AgHg2InSeTe3 (space group Cm, monoclinic) by HSE → AgHg2InSe4–AgHg2InTe4 mixing energy (I-42m endmembers as reference) 6.012 meV atom⁻¹